- Pt3Ir5 [P4/mmm], fixed Ir5Rh3 cell: r2SCAN softest optical mode frequency at q = 0 (negative if unstable) 55.80 cm-1
- ordered MoSn1.5Ge0.5 [Fmm2]: PBEsol density of electronic states g(E) within roughly 0.2 eV on either side of the Fermi level 0.445 states/eV per atom, Hill-averaged shear modulus G_H 85.21 GPa, VRH-averaged elastic modulus E 211.5 GPa, ν_VRH 0.241, longitudinal wave speed c_L in a polycrystal 5.305 km/s, v_t (polycrystal) 3.098 km/s
- L12 SnNi3, uniaxial strain ε = +1.6% along [001]: r2SCAN crystallographic density D_x 9.706 g cm⁻³, mean nearest-neighbour distance 2.594 Å, minimum first-shell distance around Ni 2.594 Å, maximum distance from Ni to its first-shell neighbors 2.622 Å, average transverse strain -0.530 %
- BaSrMgMoO6 [F-43m]: r2SCAN (remark: doubtful: the cell and its end members may not have kept one structure) mixing energy relative to Ba2MgMoO6 and Sr2MgMoO6 in the Fm-3m structure 7.534 meV per atom
- alpha-PbO2, uniaxial strain ε = +1% along [100]: SCAN strain energy 0.707 meV per atom, longitudinal stress in uniaxial tension (+) or compression (−) 1.161 GPa
- InGaAl2N4 [R3m]: PBEsol atomic volume 11.9 Å3/atom
- RbLiHgF6 [P312]: PBEsol softest optical mode frequency at q = 0 (negative if unstable) -105.5 cm-1
- MoV6 [R-3], (0001) biaxial strain, ε = +3%: MACE-MPA-0 (machine-learned potential) atomic volume 13.9 Å3/atom